First-principles data

[B2GP-PLYP-D3(BJ)//ωB97X-D3(BJ)] gaseous SiMe3I, name: iodotrimethylsilane (remark: not checked against measurements; the ion is at best metastable): vertical detachment energy of the anion (weakly bound fragments) = 3.26 eV
[RPBE//rev-vdW-DF2] the reaction SiClN(CH3)2* → N(CH3)2* + SiCl* on Si-terminated IrSi(011) (axes b < a < c) (remark: not checked against measurements): reaction energy at infinite separation of the adsorbed species = 0.32 eV